Crystal; Space group; System; Functional; Strain energy E_s [meV atom⁻¹]; Mean in-plane stress σ_∥ (positive = tensile) [GPa]
trigonal Na2LiF3; No. 164; +1% isotropic strain within the (0001) plane; PBEsol+D3(BJ); 0.773; 1.192